Task: estimate the DFT-PBEsol result for tetragonal ordered Ga0.75Al0.25As (space group P-4m2, No. 115) (+2% (001) biaxial strain, out-of-plane dimension fixed) (remark: without LO-TO splitting).
Answer: highest phonon wavenumber at q = 0 (without LO–TO splitting) 358 1/cm

Task: estimate the rSCAN result for murashkoite (FeP).
Answer: net spin moment 0.00 μ_B/atom

Q: What does DFT-PBEsol give for monoclinic ordered Sn0.5Ge0.5Sb2Te4 (space group Cm, No. 8) ((001) in-plane biaxial strain of +2.4%)?
A: The average volume per atom is 33.2 Å^3/atom.

Task: estimate the DFT-PBEsol result for Ge2NF (space group Aem2) (at 1.5 GPa).
Answer: calculated VBM–CBM gap 0.33 eV

Q: What does PET-MAD-S 1.6 (machine-learned potential) give for trigonal BGa2InP4 (space group P3m1, No. 156) (P3m1 site ordering, fraction of unlike pairs = 30%)?
A: The E_f is -0.21 eV per atom.

Task: estimate the PBE+D3(BJ) result for trigonal SSeTi (space group P3m1, No. 156).
Answer: density 4.576 g/cm³, mean nearest-neighbor separation 2.467 Å, cell length a 3.414 Å, cell length c 17.13 Å and average Ti-site bond length (6 nearest neighbors) 2.476 Å

Q: What does DFT-PBEsol give for tetragonal Ba2O6PbSn (space group P4/mmm, No. 123) ((001) in-plane biaxial strain of -0.5%)?
A: The calculated VBM–CBM gap is 0.00 eV.

Task: estimate the LAK result for rhombohedral BiLi2NbO6 (space group R3, No. 146) (uniaxial strain ε = -1% along [0001]).
Answer: calculated smallest direct gap 2.240 eV

Task: estimate the SevenNet-0 (machine-learned potential) result for CoNi2Sn6 (space group I4/mmm) (remark: without LO-TO splitting).
Answer: highest phonon wavenumber at q = 0 (without LO–TO splitting) 148 1/cm

Q: What does GFN1-xTB (tight binding) give for Al3GaP2As2 (space group Fmm2)?
A: The average volume per atom is 21.8 Å^3/atom.

Task: estimate the DFT-r2SCAN result for cubic BiI6K2Rb (space group Fm-3m, No. 225).
Answer: calculated VBM–CBM gap 3.24 eV

Task: estimate the DFT (LDA) result for rhombohedral AlBi3O6 (space group R3, No. 146).
Answer: directionally averaged hole effective mass (harmonic mean) 1.550 m_e

Q: What does DFT-PBE give for triclinic Mo6PbS4Se4 (space group P-1, No. 2) ((001) in-plane biaxial strain of -0.5%)?
A: The strain energy per atom is 0.510 meV atom⁻¹ and the average of the two in-plane principal stresses (tension taken as positive) is -0.498 GPa.

Task: estimate the DFT-PBEsol result for BaPd2P2 (space group P4/mmm) (remark: doubtful).
Answer: electronic DOS in a window of about ±0.2 eV centered on the Fermi energy 0.342 states/eV per atom

Q: What does DFT-r2SCAN give for hexagonal ReS2Se2W (space group P-6m2, No. 187)?
A: The net spin moment is 0.13 μ_B/atom.

Task: estimate the DFT-PBE result for orthorhombic C4Ge2HfSi5 (space group Pmm2, No. 25).
Answer: average volume per atom 14.4 Å^3/atom